Computed values

| formula | symmetry | case | theory | result | experimental value |
|---|---|---|---|---|---|
| RbBr₂F | P4/mmm | - | r2SCAN | mean atomic volume 29.8 Å³ per atom | - |
| CuGaTe₂ | P-42c | - | r2SCAN+rVV10 | formation enthalpy -0.32 eV per atom | CuGaTe2 (I-42d): formation enthalpy -168.2 kJ/mol |
| ZrNiGa | P-62m | - | r2SCAN+rVV10 | mean atomic volume 15.4 Å³ per atom | - |
| CaNi₂Si₂ | I4/mmm | - | r2SCAN | smallest unscreened plasma frequency for any polarisation direction 5.42 eV; max. eigenvalue of the ω_p tensor 5.43 eV; root mean square Fermi velocity 5.59 10⁵ m/s; ρλ figure of merit 9.6 10⁻¹⁶ Ω m²; ρλ figure of merit along the optimum axis 9.0 10⁻¹⁶ Ω m²; ρλ along the worst axis 11.3 10⁻¹⁶ Ω m² | - |
| CaAl₂H₂ | P6/mmm | - | r2SCAN | density 2.28 g/cc | - |
| Li₂Rh₆B₃ | P-6m2 | - | r2SCAN | mean atomic volume 11.1 Å³ per atom | - |
| YAl₂AsSe₆ | Pc | - | r2SCAN+rVV10 | formation enthalpy -1.04 eV per atom | - |
| Ge₃Te₂Br₂ | R-3m | - | r2SCAN+rVV10, averaged at 300 K | avg. m_h* 0.36 m₀ | - |
| Pb2HgBr6 | P-31m | - | optB86b-vdW | mean atomic volume 33.7 Å³ per atom | - |
| La₂MgNi₂ | P4/mbm | - | PBEsol | electron-phonon resistivity at 300 K 49.8 μΩ-cm | - |
| SnBrCl | Pnma | - | the Bethe-Salpeter equation (on r2SCAN's bands) | S_1 exciton binding energy (BSE) 0.438 eV; energy of the first bright exciton relative to the lowest singlet exciton 48 meV; total oscillator strength per unit volume of the lowest-energy bright exciton 1.33 per nm³; lowest bright exciton oscillator strength for optimally polarised light 4.0 per nm³; ΔE_ST 316.7 meV | - |
| K₂LiCoCl₆ | P-3m1 | - | r2SCAN+rVV10 | mean atomic volume 22.8 Å³ per atom | - |
| KMgAsO₃ | P2₁3 | - | a learned potential, quasi-harmonic to first order, on a structure that the potential relaxed and DFT didn't | orientationally averaged coefficient of linear thermal expansion α at 300 K from a machine-learned interatomic potential 27.8 ×10⁻⁶ K⁻¹; average Grüneisen parameter at 300 K from a machine-learning potential 1.96; thermal pressure coefficient at 300 K from a machine-learning potential 4.37 MPa/K; linear thermal expansion coefficient along the a axis at 300 K from a machine-learning potential 27.8 ×10⁻⁶ K⁻¹; linear thermal expansivity parallel to b at T = 300 K (machine-learned force field) 27.8 ×10⁻⁶ K⁻¹; linear thermal expansion coefficient α_c at 300 K calculated with a machine learning interatomic potential 27.8 ×10⁻⁶ K⁻¹ | - |
| RbKAgPS₄ | I-4 | - | r2SCAN | mean atomic volume 26.6 Å³ per atom | - |
| LiBF4 | Cmcm | - | r2SCAN | density 2.53 g/cc; energy of cohesion 5.05 eV per atom | LiBF4 (P3121): density 1.967 g/cm³ |
| Bi₁₂SnO₂₀ | I23 | - | an optimally tuned hybrid (PBE-based) | tuned SR EXX fraction 19.3 %; Wannier spread Ω of the orbital used for tuning 1.72 Å² | - |
| HgSiSe3 | C2221 | - | r2SCAN | formation enthalpy -0.40 eV per atom | - |
| SbOI | Pnma | - | HSE06 | computed direct band gap 2.78 eV | - |
| YCoIn₅ | P4/mmm | - | r2SCAN | formation enthalpy -0.31 eV per atom | - |
| KSn₂Se₄ | Cm | - | r2SCAN+rVV10 | electron density-of-states effective mass 0.88 m₀; smallest principal value of the conduction-band effective mass tensor 0.57 m₀; electron effective mass in the heaviest direction 0.86 m₀; energy separation to the next conduction band at the CBM 0.68 eV; valence-band DOS effective mass 4.98 m₀; lowest hole effective mass in any crystal direction 1.54 m₀ | - |
| MgPt₂ZnSn₂ | P-4m2 | wavelength: 633, thickness: 10 | PBEsol | C* (CIE L*C*h) 32; fraction of incident solar radiation absorbed by a flat surface 26 %; light transmittance τ_v for a 10-nm-thick layer 59 %; bandwidth of hyperbolic dispersion 0.00 eV | - |
| HfNb₄C₃N₂ | R-3m | - | r2SCAN | formation enthalpy -1.00 eV per atom | - |
| GeTe | P6₃mc | - | HSE06+D3 | formation enthalpy 0.10 eV per atom | GeTe (R3m): formation enthalpy -32.64 kJ/mol (298 K) |
| AcHS | P4/nmm | - | time-dependent LDA | position of the main maximum of −Im(1/ε) in TD-DFT 25.4 eV | - |
| Ba₃Bi₅Sb₄ | P4/mmm | - | r2SCAN+rVV10 | lowest of the three principal plasma energies 5.82 eV; E_p,mid/E_p,max of the three principal plasma energies 1 | - |
| ZnMoO4 | P2/c | - | r2SCAN+rVV10 | total (electronic + ionic) dielectric constant 19.2 | ZnMoO4 (P-1): static permittivity 8.67 (ceramic, microwave frequency) |
| NaGa2Al2 | I4/mmm | - | r2SCAN | electron-phonon resistivity at 300 K 8.9 μΩ-cm | - |
| K3GeClF6 | P63mc | - | r2SCAN | formation enthalpy -2.82 eV per atom | - |
| PbTe | Pm-3m | - | r2SCAN+rVV10 | density 8.95 g/cc; E_compound − E_competing phases 253 meV per atom; energy of cohesion 3.04 eV per atom; DOS at E_F 0.58 per eV per atom | PbTe (Fm-3m): density 8.16 g/cm³ (300 K), cohesive energy 465 kJ/mol, or 2.41 eV per atom (heats of formation) |
| LaHI₂ | R3m | - | r2SCAN+rVV10 | mean atomic volume 30.0 Å³ per atom | - |
| rock-salt YSb | Fm-3m | - | r2SCAN | ρ(300 K) for 8 nm × 8 nm wire from r2SCAN 94.3 μΩ-cm | - |
| RbReO4 | I41/a | - | r2SCAN | computed direct band gap 4.74 eV | - |